Computed values

Compound & Space group & Method & Remark & Effective mass of electrons [m0] \\
\hline
AgSc4AlSe8 & P-42m & HSE06 & - & 1.81 \\
Mg2Bi2O7 & C2/m & HSEsol & - & 0.29 \\
Rb2TeO4 & I-42m & PBEsol & - & 0.81 \\
Tl2HSCl & P4mm & LDA & - & 0.21 \\
Ag2HgSiSTe3 & Cm & HSE06 & - & 0.15 \\
Ag2RhO2F & P-3m1 & HSE06 & - & 0.55 \\
CuGa3P2S2 & P-4m2 & r2SCAN & - & 0.17 \\
BaSrZr2O6 & Imm2 & HLE16 & - & 0.79 \\
SrVNO2 & P4mm & HSE06 & doubtful & 0.68 \\
W2Mo2SeS7 & P1 & GFN1-xTB (tight binding) & doubtful: it relaxed to a cell whose proportions differ from the given one's by over 8% & 0.84 \\
B2NP & I-42d & AM05 & - & 0.33 \\
LaAgMo2O8 & I-4 & r2SCAN & - & 1.60 \\